Simulation summary

At the HSE06 ΔSCF level, an O atom (bonded to 1 H at 0.97 Å, 2 Hf at 2.21 to 2.26 Å and 1 Zr at 2.39 Å; bonded to the added H; 3.2 Å into the orthorhombic Hf0.5Zr0.5O2 from the interface) at interstitial H (charge +1; 4.0 Å into the orthorhombic Hf0.5Zr0.5O2 from the interface) in a stack of orthorhombic Hf₀.₅Zr₀.₅O₂(100) film on an amorphous SiO₂ substrate (remark: atoms' shifts narrowly missed their lab check; one small model of the interface; the alloy is an ordered stand-in) shows a core-level O 1s binding-energy shift (relative to the mean line inside the orthorhombic Hf0.5Zr0.5O2 without the defect) of 2.22 eV.
According to r2SCAN ΔSCF on r2SCAN+rVV10 geometries, an O atom (in C2CoNO3; bonded to N) of reacted Co(CO)3(NO) (split into C2CoNO3 (on Rh) and CO (on Rh)) on adsorbate-free Rh(111) (adsorbate coverage of 1.01 per nm²) (remark: not checked against measurements; other products may be lower; a charge-transfer final state, so the main line may lie higher) has a core-level O 1s binding-energy shift (relative to O bonded to N in gaseous Co(CO)3(NO), after adding the adsorbate-free surface's work function) of -2.85 eV and a final-state (screening) part of the O 1s shift (relative to O bonded to N in gaseous Co(CO)3(NO), after adding the adsorbate-free surface's work function) of -2.92 eV.
According to r2SCAN ΔSCF on r2SCAN+rVV10 geometries, an O atom (bonded to 2 Si of the surface) of reacted N2O (split into N2 (with no bond to the surface) and O (on Si)) on silicon (100) surface (2×1) whose dimers each carry one hydrogen atom and one OH group, with all the groups on the same side of the row (adsorbate coverage of 0.85 per nm²) (remark: not checked against measurements; other products may be lower) has a core-level O 1s binding-energy shift (relative to O bonded to N in gaseous N2O) of -6.05 eV, an initial-state part of the O 1s shift (relative to O bonded to N in gaseous N2O) of -2.70 eV and a final-state (screening) part of the O 1s shift (relative to O bonded to N in gaseous N2O) of -3.35 eV.
At the HSE06 ΔSCF level, an O atom (bonded to 2 Si at 1.59 to 1.63 Å with an angle of 127°; 1.6 Å from the defect's centre; 2.8 Å into the amorphous SiO2 from the interface at the Si face (0001) of 4H-SiC) at a Si dangling bond (backed by three O) (charge +1; 4.3 Å into the amorphous SiO2 from the interface at the Si face (0001) of 4H-SiC) in a stack of SiO₂ on the basal planes of 4H-SiC (remark: atoms' shifts narrowly missed their lab check; one small model of the interface) shows a core-level O 1s binding-energy shift (relative to the mean line inside the amorphous SiO2 without the defect) of 1.36 eV.
At the LAK ΔSCF on r2SCAN geometries level, an O atom (neighbours Zn at 1.92 Å (which has 4 O), Zn at 1.99 Å (3 O), Zn at 2.09 Å (4 O); H at 2.29 Å; 1.69 Å from the defect) at an O vacancy holding one H (charge -1; as H on metal; the missing O was bonded to 1 In, 1 Ga and 2 Zn; nearest metals Zn at 1.9 Å, Ga at 1.9 Å, In at 2.2 Å, Zn at 2.3 Å and Zn at 3.4 Å) in a-InGaZnO (In:Ga:Zn = 5:1:6) (remark: not checked against measurements; a learned potential made the glass; it may ionize in a larger cell; metals trap two of the electrons, and in HSE06 such forms are almost never as stable as charge +1; without the cell's charged background, about 0.2 eV higher per unit of positive charge) shows a core-level O 1s binding-energy shift (relative to its element's mean in the defect-free film) of -1.40 eV.
According to HSE06 ΔSCF on r2SCAN geometries, an O atom (neighbours In at 2.12 Å (which has 4 O), In at 2.15 Å (5 O), Zn at 2.15 Å (4 O); 2.22 Å from the defect) at an O vacancy (charge +2; the missing O was bonded to 1 In, 1 Ga and 1 Zn; nearest metals In at 1.8 Å, Zn at 2.1 Å, Ga at 2.5 Å, Zn at 2.8 Å and Zn at 3.1 Å) in amorphous InGaZnO4 of low density (5.24 g/cm³) (remark: not checked against measurements; a learned potential made the glass; includes a lasting rearrangement of the glass; without the cell's charged background, about 0.2 eV higher per unit of positive charge) has a core-level O 1s binding-energy shift (relative to its element's mean in the defect-free film) of 0.30 eV.
According to LAK ΔSCF on r2SCAN geometries, an O atom (bonded to 4 Hf at 2.12 to 2.25 Å; 5.2 Å into the amorphous HfO2 from the electrode's outer plane) in a stack of amorphous HfO₂ sandwiched between two Pt(111) electrodes (remark: atoms' shifts narrowly missed their lab check; one small model of the interface; the stack has a lower, rebuilt form; the shift's zero is unsure by a few tenths of an eV) has a core-level O 1s binding-energy shift (relative to the mean line 3 to 5.5 Å from the metal in the amorphous HfO2) of -0.32 eV.
According to PBEsol ΔSCF on HSE06 geometries, an O atom (bonded to 2 Al at 1.71 to 1.73 Å with an angle of 140°; 1.5 Å into the amorphous Al2O3 from the interface at the N face (000-1) of GaN) in a stack of GaN(0001) with an overlayer of Al₂O₃ (remark: atoms' shifts narrowly missed their lab check; one small model of the interface; the glass has partly ordered) has a core-level O 1s binding-energy shift (relative to the mean line inside the amorphous Al2O3) of -1.45 eV, an initial-state part of the O 1s shift (relative to the mean line inside the amorphous Al2O3) of -1.04 eV and a final-state (screening) part of the O 1s shift (relative to the mean line inside the amorphous Al2O3) of -0.41 eV.